CaMg<sub>2</sub>P<sub>2</sub>O<sub>8</sub> (#147) by DFT (r2SCAN) → low-frequency dielectric constant 6.8
BaCaBi<sub>2</sub>O<sub>4</sub>I<sub>2</sub> (#38), +1% biaxial strain in the (001) plane by DFT-PBEsol → low-frequency dielectric constant 16.4
La<sub>3</sub>YS<sub>6</sub> (#156) by DFT-PBEsol → low-frequency dielectric constant 19.5
wurtzite GaN, +3% biaxial strain in the (10-10) plane, other dimensions held by DFT-PBEsol → low-frequency dielectric constant 11.6; vs measured: unstrained GaN (hexagonal, P63mc): static permittivity 9 (298 K)